| Formula | Symmetry | Method | Net moment [μB per atom] |
|---|---|---|---|
| CuSiO3 | P21/m | r²SCAN+U | 0.00 |